DFT results

At the LDA level, SiP2O7 [P63/m] (-1% biaxial strain in the (0001) plane) shows a computed energy band gap of 6.11 eV.
At the PBEsol level, 2H delafossite AgAlO2 (+1% biaxial strain in the (0001) plane) shows an electron effective mass of 0.50 m0.
At the r2SCAN level, AuBiS2 [P-6m2] shows a computed energy band gap of 0.94 eV.
According to PBEsol, GeC3Si6 [Cm] (-1% biaxial strain in the (001) plane) has a mean atomic volume of 13.9 Å3/atom.